First-principles data

1. α-alumina (space group R-3c), Cl interstitial migration, path: the lowest for long-range travel, charge +1: DFT (r2SCAN) (remark: a rival form or path lies close; it may have changed its form; not checked against measurements) E<sub>m</sub> at +2% biaxial (001) in-plane strain 1.870 eV
2. 4H-SiC (space group P63mc), O migration by the vacancy mechanism, path: the lowest for long-range travel within one plane, on C's site, paired with a vacancy of C, charge +2: DFT (r2SCAN) (remark: a rival form or path lies close; it may have changed its form; not checked against measurements) E<sub>m</sub> at +2% biaxial (001) in-plane strain 4.465 eV
3. wurtzite AlN (space group P63mc), Cl migration by the interstitial mechanism, path: the lowest for long-range travel, charge +1: DFT (r2SCAN) (remark: a rival form or path lies close; it may have changed its form; not checked against measurements) E<sub>m</sub> at +2% biaxial (001) in-plane strain 1.269 eV
4. HfO<sub>2</sub> (hafnium oxide) (space group Pca2<sub>1</sub>), Zr interstitial migration, path: the lowest for long-range travel along one line, charge +4: DFT (r2SCAN) (remark: depends on the cell's size; a rival form or path lies close; it may have changed its form; not checked against measurements) E<sub>m</sub> at +2% biaxial (001) in-plane strain 2.909 eV
5. A-lanthanum oxide, Ga interstitial migration, path: the lowest for long-range travel within one plane, charge +1: DFT (r2SCAN) (remark: a rival form or path lies close; it may have changed its form; not checked against measurements) E<sub>m</sub> at +2% biaxial (001) in-plane strain 1.488 eV
6. CuAu-I ordered In<sub>0.5</sub>Ga<sub>0.5</sub>As, Be interstitial migration, an ordered alloy, path: the lowest for long-range travel within one plane, charge +2: DFT (r2SCAN) (remark: a rival form or path lies close; it may have changed its form; not checked against measurements) E<sub>m</sub> at +2% biaxial (001) in-plane strain 0.910 eV
7. MnP-type NiSi (space group Pnma), Ru migration by the vacancy mechanism, path: the lowest for long-range travel along one line, on Ni's site, paired with a vacancy of Ni: DFT (PBEsol) (remark: a rival form or path lies close; it may have changed its form; not checked against measurements) E<sub>m</sub> at +2% biaxial (001) in-plane strain 2.759 eV
8. ordered Hf<sub>0.5</sub>Zr<sub>0.5</sub>O<sub>2</sub> (space group Pc), Ga interstitial migration, an ordered alloy, path: the lowest for long-range travel along one line, charge +1: DFT (r2SCAN) (remark: a rival form or path lies close; it may have changed its form; not checked against measurements) E<sub>m</sub> at +2% biaxial (001) in-plane strain 1.160 eV